Compound, Space group, System, Theory, Remark, Result
monoclinic Cu₇Al₃(110) slab, "C2/m, no. 12", 14.3 Å thick film, HSE, doubtful: it includes the strain energy of another functional's geometry, surface energy σ 1.6 J/m^2
Ba2H3I, P-3m1, "Sr substituting for Ba, 12.5% Sr", HSE, -, a 4.467 Å; unit-cell parameter c 8.047 Å; avg. dopant–NN distance (4 neighbors) 2.477 Å; atomic volume change ΔΩ/Ω_0 -1.937 %
stannite Cu2CdSiTe4, I-42m, "Co substituting for Cd, 1 in 4", SevenNet-l3i5+D3(BJ) (machine-learned potential), -, substitution energy E_sub 1.3 eV
orthorhombic Ba₂Ga₃Sn, "Pmm2, no. 25", "antimony replacing tin, 1 out of 4", r2SCAN+SOC, -, electronic density of states near the Fermi level (within about 0.4 eV) 0.421 states/eV per atom
orthorhombic In₃LaY₂Ga₃, "Amm2, no. 38", -, r²SCAN, -, formation energy from the elements -0.6 eV atom⁻¹
hexagonal Y₃RhGa₃Sn₂(10-10) slab, "P-62m, no. 189", 6.2 Å thick film, N12, doubtful: it includes the strain energy of another functional's geometry, surface energy σ 1.1 J/m^2
hexagonal Al₃N₂As, "P6₃mc, no. 186", -, r²SCAN, -, a 3.370 Å; unit-cell parameter c 16.86 Å
tetragonal Li₄UO₅(110) slab, "I4/m, no. 87", 14.2 Å thick film, sX-LDA, -, electron affinity χ 3.1 eV
tetragonal LaYAl₂(110) slab, "P4/mmm, no. 123", 20.6 Å thick film, vdW-DF3-opt1, -, electronic density of states near the Fermi level (within about 0.2 eV) 0.554 states/eV per atom
orthorhombic Hf₃Ti₂In(010) slab, "Cmmm, no. 65", 6.6 Å thick film, r2SCAN+SOC, -, electronic density of states near the Fermi level (within about 0.2 eV) 1.921 states/eV per atom
orthorhombic BaZnIn₄(110) slab, "Cmcm, no. 63", 13.5 Å thick film, r²SCAN, -, mean NN distance 2.968 Å; extent of the slab's atomic coordinates along the surface normal 12.48 Å; shortest interatomic contact 2.725 Å
tetragonal U₂Ni₂In(100) slab, "P4/mbm, no. 127", 3.7 Å thick film, LDA, -, electronic density of states near the Fermi level (within about 0.2 eV) 2.326 states/eV per atom; spin polarization ratio near the Fermi energy 45.14 %; highest spin magnetic moment among all atomic sites 1.152 Bohr magnetons